Calculated properties

copper, Si on a lattice site neighboring a Cu vacancy (SiCu–VCu), in the lowest form on its migration path; DFT (PBEsol) (remark: a rival form or path lies close; this method missed its lab check); lowest principal value of the elastic dipole (positive if it expands the crystal) -4.3 eV; middle principal value of the elastic dipole (positive if it expands the crystal) -3.8 eV; highest principal value of the elastic dipole (positive if it expands the crystal) -3.2 eV
amorphous In-Ga-Zn oxide (In:Ga:Zn = 3:2:1), O atom (bonded to 1 In and 2 Ga; 3.56 Å from the defect) at an O vacancy holding one H (charge -1; as H on metal; the missing O was bonded to 2 In and 1 Zn; nearest metals In at 2.0 Å, Zn at 2.3 Å, In at 2.5 Å, Ga at 2.8 Å and Ga at 3.4 Å); LAK on r2SCAN geometries (remark: such values missed their lab check; a learned potential made the glass; it may ionize in a larger cell; metals trap two of the electrons, and in HSE06 such forms are almost never as stable as charge +1); quadrupole coupling C_Q of ¹⁷O 5.12 MHz
third transition state in the aqueous cleavage of the Si-O bond of Si(OH)F2-OSiH3 (a cluster model of SiO2) by F⁻, 3 further explicit waters, etchant at 1 mol/L, associative path; at this point: 2 H transfers; B3LYP-D4/C-PCM; Si-O distance (bond to the leaving group) 1.852 Å; magnitude of the imaginary frequency 540 cm-1
adlayer of tmm on Ru(10-15), 1.35 nm² cell, tmm: trimethylenemethane; rev-vdW-DF2 (remark: a forced packing, past saturation); mean formation energy per adsorbate (4.4 per nm², against CH4(g) and H2(g)) 3.08 eV; mean formation energy per adsorbate (5.2 per nm², against CH4(g) and H2(g)) 3.74 eV
an isolated pair of neutral Li and Zr atoms, lowest electronic state found; scalar-relativistic r2SCAN; highest occupied orbital energy (0.1 Å apart) -4.26 eV; highest occupied orbital energy (0.125 Å apart) -4.25 eV; highest occupied orbital energy (0.15 Å apart) -4.27 eV; highest occupied orbital energy (0.2 Å apart) -4.35 eV; highest occupied orbital energy (0.25 Å apart) -4.43 eV; highest occupied orbital energy (0.3 Å apart) -4.16 eV
interstitial H in amorphous InGaZnO4 of low density (4.75 g/cm³), charge -1, as a hydroxyl whose O is bonded to Ga at 1.82 Å, In at 2.24 Å, with the next O 1.58 Å from H; r2SCAN meta-GGA (remark: a learned potential made the glass; this method's wavenumbers just missed their lab check); harmonic O-H stretch wavenumber 2837 cm-1; O-H bond length 1.006 Å; Bader charge of H 0.62 e
methylated amorphous SiO2 (a model of SiOCH), with 2.8 Si-CH3 and 1.4 OH per nm², bis(ethylcyclopentadienyl)ruthenium adsorbed on a full inhibitor layer of HCOOH (bound by HCOOH + OH* → CHO2* + H2O; 1.4 per nm²), less one molecule per cell,, 1.45 nm² cell; transition-state theory on HSE06-D3(BJ)//r2SCAN+rVV10 (remark: not checked against measurements; one patch of a glass that a learned potential made; the slab may have a lower form; with estimated vibrations); Arrhenius activation energy of molecular desorption (250 °C) 0.65 eV; log10 of the rate constant of molecular desorption in s⁻¹ (150 °C) 10.5; log10 of the rate constant of molecular desorption in s⁻¹ (250 °C) 12.0; log10 of the rate constant of molecular desorption in s⁻¹ (350 °C) 13.0
two-atom system of uncharged Nb and Pt in free space, lowest electronic state found, head-on collision, by centre-of-mass energy; scalar-relativistic r2SCAN (remark: not checked against measurements; lacks spin-orbit coupling, which matters here); distance of closest approach (at 1 eV) 1.740 Å; distance of closest approach (at 3 eV) 1.691 Å; distance of closest approach (at 10 eV) 1.576 Å; distance of closest approach (at 30 eV) 1.408 Å; distance of closest approach (at 100 eV) 1.178 Å
cubic boron phosphide, Sn substitutional on P (SnP); HSE06 hybrid DFT (remark: not checked against measurements); transition level above valence band (0/-1) 0.46 eV; transition level below conduction band (0/-1) 1.50 eV
cubic SiC (3C, F-43m) doped with 4.5×10²⁰ cm⁻³ B (0.926% of the Si sites), periodic array of neutral dopants, at the undoped r2SCAN lattice, no spin-orbit coupling; LAK on r2SCAN geometries (remark: not checked against measurements); Fermi level below the valence band edge (undoped host with as many holes in jellium) 0.068 eV
single-layer GeS with the SnS-type structure, at -1% biaxial strain, relaxed from a polar start; HSE06 on r2SCAN+rVV10 geometries (remark: not checked against measurements); valence band maximum relative to the vacuum above (at Γ) -5.517 eV; conduction band minimum relative to the vacuum above (at 0.78 of the way from Γ to Y) -3.182 eV
O vacancy with added F near the amorphous Al₂O₃/amorphous SiO₂ interface, 0.6 Å into the amorphous Al2O3 from interface 1; r2SCAN meta-GGA (remark: one site in one model; shallow levels aren't counted; includes a wider rearrangement of the stack); stable charge with the Fermi level at the VBM of amorphous Al2O3 1 e; stable charge with the Fermi level at the CBM of amorphous Al2O3 -1 e
one Ni atom on free-standing monolayer 1T-PtS2 with one S vacancy in the upper face; rev-vdW-DF2 on r2SCAN+rVV10 geometries (remark: the same calculation in r2SCAN+rVV10 missed its lab check); binding energy (at its deepest site, against the free atom, positive if bound) 4.56 eV; energy relative to the free atom (at the transition state for passing through) -2.18 eV; energy relative to an adatom on the pristine sheet (at its deepest site) -1.39 eV; energy relative to an adatom on the pristine sheet (at the transition state for passing through) 0.99 eV
MoO₂FCl⁺ → Cl⁺ + MoO₂F in the gas phase; ωB97M-V//ωB97X-D3(BJ) (remark: not checked against measurements); dissociation energy at 0 K 5.28 eV
H interstitial in amorphous Ga-Zn-O (Ga:Zn = 2:1), 168-atom sample no. 1, Fermi level at the conduction band minimum, against ½H2; r2SCAN meta-GGA (remark: a learned potential made the glass; the activation energy is too high, to judge by measurements); lowest formation energy plus long-range migration barrier (charge +1) 0.86 eV
second transition state in the aqueous cleavage of the Si-N bond of Si(OSiH3)2(OH)-NHSiH3 (a cluster model of silicon oxynitride) by water (helped by H3PO4), 3 further explicit waters, etchant at 1 mol/L, associative path; at this point: H transfer; ωB97M-V/SMD//B3LYP-D4; Si-N Wiberg bond order (bond to the leaving group) 0.43; intrinsic atomic orbital charge on the central Si 1.85 e; intrinsic atomic orbital charge on the leaving N -0.93 e